Simulation summary

FeAuZn (P4/nmm) by SevenNet-l3i5 (machine-learned potential) (remark: doubtful: it relaxed to a cell whose proportions differ from the given one's by over 8%) -> lowest ω_opt(Γ) (< 0 if imaginary) 45.44 cm^-1
AsCu4 (I4/m) by N12 -> lowest ω_opt(Γ) (< 0 if imaginary) 109.8 cm^-1
Cu3NiPt (Imm2) by MACE-MPA-0 (machine-learned potential) -> lowest ω_opt(Γ) (< 0 if imaginary) 84.32 cm^-1
AgCu7 (P4/mmm) by DFT-PBEsol -> lowest ω_opt(Γ) (< 0 if imaginary) 65.69 cm^-1
CrMoW (P4/nmm) by DFT-PBEsol -> lowest ω_opt(Γ) (< 0 if imaginary) 87.96 cm^-1
B2W3 (P4/mbm) by PET-MAD-S 1.6 (machine-learned potential) -> lowest ω_opt(Γ) (< 0 if imaginary) 104.9 cm^-1
CaMg3Sr2 (P4/mmm) by DFT-PBEsol -> lowest ω_opt(Γ) (< 0 if imaginary) 68.62 cm^-1
Ta4RhCo (P4/mcc) by PET-OMat-S (machine-learned potential) -> lowest ω_opt(Γ) (< 0 if imaginary) 77.16 cm^-1
Ag4AuIn (Cmmm) by SevenNet-0 (machine-learned potential) -> lowest ω_opt(Γ) (< 0 if imaginary) 50.96 cm^-1
In2SbTi5 (I4/mmm) by PET-OMAD-S (machine-learned potential) -> lowest ω_opt(Γ) (< 0 if imaginary) 97.54 cm^-1
CaMg5Ag2 (Immm) by DFT-PBEsol -> lowest ω_opt(Γ) (< 0 if imaginary) 80.54 cm^-1
Cd2Zn3S4Se (Imm2) by Stillinger-Weber (force field) -> lowest ω_opt(Γ) (< 0 if imaginary) 51.97 cm^-1